Computed values

When Zn2SnSiAs4 (I-42m) (-0.8% (001) biaxial strain) is calculated with HSE06, the strain normal to the (001) plane is 0.738 %.

We ran SevenNet-0 (machine-learned potential) on NaCaInF6 (P3) (remark: without LO-TO splitting) and found that its top optical phonon is 425 cm-1.

When MgTiCuZn (F-43m) is calculated with LDA, the energy of formation is -0.13 eV/atom.

We ran PBEsol on Mg3Te2Se (Immm) (remark: without LO-TO splitting) and found that its top optical phonon is 228 cm-1.

When SnGe4C (I-4m2) (external pressure of 2 GPa) is calculated with PBEsol (remark: without LO-TO splitting), the top optical phonon is 474 cm-1.

We ran r2SCAN+D4 on zinc-blende magnesium sulfide and found that its mean electronic relative permittivity is 3.765, its long-wavelength refractive index (mean over directions) is 1.940 and its birefringence (extraordinary less ordinary index) is 0.000. Experiment gives MgS (B1, Fm-3m) a refractive index of 2.271 (at 589 nm). Experiment gives MgS (rock-salt, Fm-3m) an electronic permittivity of 5.11.

When GaB3N4 (Pm) is calculated with PET-MAD-S 1.6 (machine-learned potential), the lowest optical phonon at the zone centre (negative if imaginary) is 202.4 cm⁻¹.

When Ta2Al (Fmmm) is calculated with r²SCAN, the phonon-limited resistivity at 300 K is 18.9 μΩ cm. In experiments on Ta2Al (P42/mnm), the resistivity is 462 μΩ cm.

When Ta2Ti2GeSi (P4mm) is calculated with r2SCAN-L, the density of states within about 0.2 eV of the Fermi level is 0.565 states/eV per atom.

When Cd3In2GaP3Se3 (Cm) (+1.6% biaxial strain in the (010) plane) is calculated with mTASK, the calculated smallest direct gap is 1.692 eV.

We ran r²SCAN on pyrite-type SiN2 (remark: without LO-TO splitting) and found that its top optical phonon is 1019 cm-1.

We ran GFN1-xTB (tight binding) on Si2CN4 (Aea2) (uniaxial [100] strain of -1.2%) and found that its calculated band gap is 3.81 eV.

When Cd2Be2S3Se (Amm2) (external pressure of 2.5 GPa) is calculated with PBEsol (remark: without LO-TO splitting), the top optical phonon is 553 cm-1.

When Y2NiMg (P4/mmm) (lattice fixed to that of Y2NiZn) is calculated with PBEsol, the mean distance to the nearest neighbour is 2.911 Å and the mean distance from the Mg site to its 14 nearest neighbours is 3.238 Å.

When FeCo2PtN (P4/mmm) is calculated with PBEsol+SOC, the calculated band gap is 0.00 eV.

We ran PBEsol on RhPdCu6 (P4/mmm) (lattice fixed to that of RhNiCu6) and found that its calculated band gap is 0.00 eV.

We ran PBEsol+DMFT on TiRhAs (F-43m) and found that its largest lasting moment of a d shell in the paramagnet is 0.000 μB and its largest instantaneous moment of a d shell is 1.555 μB.

When RuGa2 (Fddd) is calculated with SCAN+rVV10, the volume is 13.7 Å³/atom.

When NiCu (I41/amd) is calculated with r2SCAN+rVV10 (remark: doubtful: it includes the strain energy of another functional's geometry), the energy of formation is 0.06 eV/atom.

We ran r²SCAN on In2SSe2 (Cm) and found that its density is 4.822 g/cm³, its mean distance to the nearest neighbour is 2.539 Å, its lattice constant a is 13.59 Å, its lattice constant b is 4.046 Å, its lattice constant c is 5.782 Å and its β of the conventional cell is 114.6 °.

We ran HSE06 on Rh3Al5 (Cmm2) (remark: doubtful: it includes the strain energy of another functional's geometry) and found that its energy of formation is -0.84 eV/atom.

We ran HISS on AlB2P3 (P3m1) and found that its calculated smallest direct gap is 2.639 eV.

We ran PBEsol on MnRuAl (P4/nmm) and found that its energy of formation is -0.29 eV/atom.

When HfTa2Nb2 (P-1) is calculated with r²SCAN, the density of states within about 0.4 eV of the Fermi level is 1.274 states/eV per atom and the highest zone-centre vibration of the computed cell is 182.9 cm⁻¹.

We ran HSE06 on CsInS2 (R-3m) (lattice fixed to that of TlInS2) and found that its calculated smallest direct gap is 3.541 eV.

When SrAuIn2Ge (I4mm) is calculated with OFR2, the density of states within about 0.2 eV of the Fermi level is 0.247 states/eV per atom.

When ZnSe (P42/mnm) is calculated with HSE06, the calculated band gap is 2.57 eV. Measurements on ZnSe (F-43m) find a band gap of 2.82 eV.

We ran PET-MAD-S 1.6 (machine-learned potential) on Ag5F4Br (I4/m) and found that its energy of formation is -1.04 eV/atom.

When bismuth metasilicate (Bi2SiO5) (Cmc2_1) (-1% (100) biaxial strain) is calculated with r²SCAN, the energy relative to the unstrained cell is 1.408 meV/atom and the mean in-plane stress, positive in tension is -1.635 GPa.

We ran PBEsol on TaAl (P2_1/m) (remark: without LO-TO splitting) and found that its top optical phonon is 349 cm-1.

When HfTi2Cr (Immm) is calculated with MS0, the volume is 16.7 Å³/atom.

We ran mBJ on Cs2PbS2O8 (R-3m) and found that its mean electron mass is 1.55 m_e.